DFT results

* PdAcYSe2S (space group Cmcm), compare: mixture: PBE DFT-PBE atomic volume 23.73 Å^3/atom, GGA-PBE formation energy E_form -1.725 eV atom⁻¹
* TlK4I5 (space group C222_1): PBE E_form -1.3 eV atom⁻¹
* InTeI (space group Pmn21): r2SCAN+rVV10 E_form -0.5 eV atom⁻¹
* BPO4 (space group Pc): HSE06 calculated Eg (direct) 9.41 eV
* Tl6Co2Mg3Rb (space group P6/mmm), double counting: fixed, kelvin: 600: PBEsol+DMFT at 600 K with a fixed double counting magnetic-ion contribution to the states at the poorer edge of the DMFT gap (0 if there is no gap or a wide band sets it) 0.0 %
* OsPS (space group P2_1/c): r2SCAN+rVV10 ρ 9.19 g/cm³, cohesive energy Ec 5.72 eV atom⁻¹ [experimental value: density 9.24 g/cm³ (arsenopyrite type, 298 K, X-ray density)]
* PbNi2F6 (space group Fm-3m): r2SCAN+U fit to orders, Monte Carlo antiferromagnetic ordering temperature T_N by total-energy mapping 218 K
* Bi2O2Se (bismuth oxyselenide) (space group P-3m1): r2SCAN+D4 calculated band gap 1.7 eV